| Compound | Space group | Method | Remark | Highest-frequency Γ mode without LO–TO splitting [cm-1] |
|---|---|---|---|---|
| Bi$_{3}$Al$_{2}$In | P3m1 | PET-MAD-S 1.6 (machine-learned potential) | without LO-TO splitting | 300 |
| InGaAl2O6 | R3 | MACE-MPA-0 (machine-learned potential) | without LO-TO splitting | 672 |